| compound | space group | theory | states at the Fermi level [per eV per atom] |
|---|---|---|---|
| ZnPdTi | P6_3/mmc | r2SCAN | 0.46 |